{"formula": "B1 indium(III) nitride", "case": "neutral vacant N site, 32-atom cell, In-rich", "xc": "revPBE", "remark": "doubtful: it includes the strain energy of another functional's geometry", "defect formation energy [eV]": 1.9}
{"formula": "alpha-titanium tribromide", "case": "two-dimensional crystal, 2 layers", "xc": "r2SCAN", "remark": "doubtful: the run may have ended in a false, metastable or unconverged electronic or spin state", "density of states N(E) averaged over approximately EF ± 0.2 eV [states/eV per atom]": 0.743, "spin polarisation in the vicinity of the Fermi level [%]": 100}
{"formula": "carbon dioxide (CO2)", "sg": "P3_121", "case": "B on the C site, 1 in 18", "xc": "r2SCAN+D3(BJ)", "total spin moment ms of the cell [μ_B]": 1, "maximum atom-resolved spin moment [μ_B]": 0.092}
{"formula": "Cd3S2Se", "sg": "Cm", "xc": "PBE", "cell volume per atom [Å^3/atom]": 27}
{"formula": "titanium mononitride (TiN)", "case": "(110) surface, 6.0 Å film", "xc": "PBE", "mean distance to the closest neighbouring atom [angstrom]": 2.014, "slab thickness between the outermost nuclei [angstrom]": 4.444, "shortest interatomic distance [angstrom]": 1.982}
{"formula": "Hf3InN4", "sg": "Pm-3m", "case": "neutral Hf-on-In antisite, 32-atom cell", "xc": "PBE", "mean outward displacement of first-shell atoms from the defect site [angstrom]": -0.022, "maximum host-atom displacement [angstrom]": 0.054}
{"formula": "sodium zinc antimonide (NaZnSb)", "case": "(100) surface slab, about 9 Å thick, with Hg for the outermost Zn", "xc": "PBEsol", "calculated energy band gap [eV]": 0.0}
{"formula": "yttrium niobate (YNbO4)", "sg": "P2_1", "case": "(100) surface, 10.2 Å film", "xc": "PBE", "conduction band minimum below the vacuum level [eV]": 4.1}
{"formula": "ordered Mg2Sn0.5Si0.5", "sg": "P4/mmm", "xc": "PBE", "density of states N(E) averaged over approximately EF ± 0.4 eV [states/eV per atom]": 0.111, "Γ-point frequency of the computational cell's topmost phonon branch [cm^-1]": 301.5}
{"formula": "A15 Mo3Ge", "sg": "Pm-3n", "xc": "SCAN", "density of states N(E) averaged over approximately EF ± 0.4 eV [states/eV per atom]": 0.480}
{"formula": "BaEuSi4", "sg": "P-3m1", "case": "neutral vacant Ba site, 24-atom cell", "xc": "PBE", "density of states N(E) averaged over approximately EF ± 0.4 eV [states/eV per atom]": 0.836, "spin polarisation in the vicinity of the Fermi level [%]": 52.78, "maximum atom-resolved spin moment [μ_B]": 6.671}
{"formula": "ordered Zr0.5Ti0.5Ta6", "sg": "R-3", "xc": "PET-OMAD-S (machine-learned potential)", "arithmetic mean of the Voigt and Reuss shear moduli [GPa]": 24.15, "VRH-averaged elastic modulus E [GPa]": 69.01, "second-order elastic constant C11 [GPa]": 194.9, "second-order elastic constant C12 [GPa]": 145.6, "second-order elastic constant C13 [GPa]": 141.8, "second-order elastic constant C33 [GPa]": 198.9}